{"formula": "Y4SiC2 (023)", "sg": "Cmcm", "xc": "r²SCAN+rVV10", "work function Φ [eV]": 3.33}
{"formula": "ErRhSn (11-21)", "sg": "P-62m", "case": "slab: large", "xc": "RPBE", "RPBE-calculated adsorption energy E_ads for OH [eV]": -1.32}
{"formula": "Sr2PtTiO6 (001)", "sg": "I4/m", "xc": "r²SCAN", "specific surface energy [J m-2]": 1.49}
{"formula": "Sr2Mg12Pt7", "sg": "P-6", "case": "compare: elements", "xc": "BEEF-vdW", "BEEF-vdW formation energy [eV per atom]": -0.722, "Bayesian error estimate for the energy of formation (BEEF-vdW) [eV per atom]": 0.195}
{"formula": "Bi3SiS6", "sg": "Cmc2_1", "xc": "r²SCAN+rVV10", "average volume per atom [A^3/atom]": 24.7}
{"formula": "Li2CoSi4O10", "sg": "P212121", "case": "(001) surface", "xc": "r²SCAN+U", "ΔE_H* (anion site) [eV]": -0.08}
{"formula": "CuBe15S16", "sg": "I-42m", "xc": "HSE", "computed energy gap [eV]": 1.00}
{"formula": "MnCu12Ga3", "sg": "P4/mmm", "xc": "r²SCAN", "D_calc [g/cm³]": 8.73, "energy relative to competing phases [meV atom⁻¹]": 29, "cohesive energy of the solid [eV per atom]": 3.73, "electronic density of states at the Fermi level N(E_F) [per eV per atom]": 0.29}
{"formula": "Nd4Ti3SnO14", "sg": "R-3m", "xc": "r²SCAN", "average volume per atom [A^3/atom]": 12.8}
{"formula": "LiAg15Ga16Se24S8", "sg": "P1", "xc": "HSE", "computed energy gap [eV]": 1.68}
{"formula": "PbBi2Se4", "sg": "R-3m", "xc": "r²SCAN+rVV10", "average volume per atom [A^3/atom]": 29.0}
{"formula": "Sc2AlH2", "sg": "I4/mmm", "xc": "r²SCAN", "bulk modulus B [GPa]": 89}
{"formula": "LaPd3Pt2 (20-21)", "sg": "P6/mmm", "xc": "r²SCAN", "specific surface energy [J m-2]": 1.49}
{"formula": "Ta4FeSi", "sg": "P4/mcc", "case": "(110) surface", "xc": "r²SCAN", "remark": "on the second side of (110)", "kinetic barrier to dissociative adsorption of H2O gas with the r2SCAN meta-GGA [eV]": 0.00}
{"formula": "Cr3Ni12Zn", "sg": "P4/mmm", "case": "(201) surface", "xc": "r²SCAN", "specific surface energy [J m-2]": 2.36}
{"formula": "BaCa2MgSi2O8", "sg": "P-3", "xc": "r²SCAN", "shear modulus G [GPa]": 66, "modulus of elasticity [GPa]": 166}
{"formula": "Ag16Ga15SbTe8S24", "sg": "P1", "xc": "r²SCANh", "computed energy gap including spin-orbit interaction [eV]": 1.81, "D_calc [g/cm³]": 5.12, "energy relative to competing phases [meV atom⁻¹]": 44}
{"formula": "In6WO12 (0001)", "sg": "R-3", "xc": "r²SCAN", "ionization potential (IP) [eV]": 7.13}
{"formula": "MgZn2Te3", "sg": "Cc", "xc": "vdW-DF3-opt2", "average volume per atom [A^3/atom]": 30.3}
{"formula": "Sm3Cu3Sb4", "sg": "I-43d", "case": "interstitial Ag", "xc": "a hydrogen-like model (on r²SCAN's band mass)", "remark": "a hydrogen-like estimate; 4f levels left out", "donor ionization energy [eV]": 0.00, "deepest defect level measured from the nearest band edge [eV]": 0.00}
{"formula": "cubic perovskite BaMoO3", "case": "bands: r2scan, kelvin: 600", "xc": "r²SCAN+DMFT on the frontier bands at 600 K, paramagnetic", "paramagnetic gap from DMFT on the frontier bands [eV]": 0.0}
{"formula": "Sc4Ni3Ru (001)", "sg": "P4/mmm", "case": "spin-restricted", "xc": "r²SCAN", "specific surface energy [J m-2]": 1.77}
{"formula": "VTe2", "sg": "P-3m1", "xc": "r²SCAN+rVV10", "max. atomic moment [μ_B]": 1.57, "μ_0M_s [T]": 0.00, "absolute spin polarisation at the Fermi level [%]": 0.00, "energy gain of the FM state over the most stable alternative spin configuration [meV per magnetic atom]": -6}
{"formula": "AsSe2", "sg": "C2/m", "xc": "G0W0 from r²SCAN", "computed E_g (G0W0) [eV]": 0.86}